According to DFT-HSE06, Zn replacing Bi in rhombohedral Bi2Se3 has a d_min(Zn–Se), q = -1 of 2.42 Å and a distance of the Zn atom from the lattice site, charge -1 of 1.03 Å.